Calculated properties

Formula & Space group & System & Functional & Remark & Result \\
\hline
titanium niobium boride (TiNbB4) & P-3m1, trigonal & point defect Va(Nb) (q = 0), 54-atom host supercell, chemical potentials taken from the elemental phases & PET-OMat-S (machine-learned potential) & - & defect formation enthalpy ΔH_f 2.87 eV \\
NaAg2 & Fd-3m & W substituting for Na, 1 in 8 & DFT (PBEsol) & - & density of states within about 0.4 eV of the Fermi energy 0.492 states/eV per atom \\
CaFI & P6_3/mmc, hexagonal & - & DFT (PBE) & - & V/N 37.7 Å3/atom \\
Fe2Co intermetallic & - & (010) surface slab, ~8 Å thick ({110} of the parent cubic lattice), outermost Fe replaced by Cu & r2SCAN meta-GGA & - & net spin moment 1.53 Bohr magnetons per atom \\
InGa4P3As2 (11-20) surface & R3m, rhombohedral & film 6.0 angstroms in thickness & rev-vdW-DF2 & - & EA 4.76 eV \\
YNi2B2C & I4/mmm, tetragonal & point defect Va(C) (q = 0), 30-atom host supercell, chemical potentials taken from the elemental phases & rev-vdW-DF2 & doubtful: it includes the strain energy of another functional's geometry & defect formation enthalpy ΔH_f 0.79 eV \\
SnSiGe2 & R3m & (11-20) surface, 4.1 Å film, hydrogen-capped & DFT-LDA & - & EA 3.32 eV \\
SnBiSbTe4 & - & neutral Bi-on-Sb antisite in a sheet, 28-atom cell & PBE+D3 & doubtful & ionization potential 4.86 eV \\